First-principles data

TiV$_2$W (Fm$\bar{3}$m) was studied in DFT (r2SCAN), where its ΔH$_f$ equals 0.0 eV/atom.